Calculations on the gas-phase reaction As(iPr)3 → AsH(iPr)2 + propene with ωB97M-V//PBE0-D3(BJ) (remark: not checked against measurements) yield an activation enthalpy at 298 K (one step) of 277.4 kJ/mol, a Gibbs energy of activation at 298 K and 1 bar (one step) of 274 kJ/mol, a Gibbs energy of activation at 500 K and 1 bar (one step) of 272 kJ/mol and a Gibbs energy of activation at 700 K and 1 bar (one step) of 271 kJ/mol.
With HSE06 on r²SCAN geometries, we obtain for an O vacancy with one H 4.3 Å away (charge 0; as H on metal; the missing O was bonded to 3 Ga; the metals nearest to the vacant site are Ga at 1.7 Å, Zn at 2.0 Å, In at 2.1 Å, Ga at 3.1 Å and Zn at 3.4 Å) in amorphous In-Ga-Zn oxide (In:Ga:Zn = 1:4:1) (remark: not checked against measurements; a learned potential made the glass; this form is never the stable one in HSE06) a standard deviation of the whole ESR pattern from In, Ga and H hyperfine splittings of 121.7 mT, a standard deviation of the whole ESR pattern from In, Ga and H hyperfine splittings (without the nucleus that adds most) of 71.2 mT and a participation ratio of the spin (as a share of a cell of about 170 atoms) of 0.038.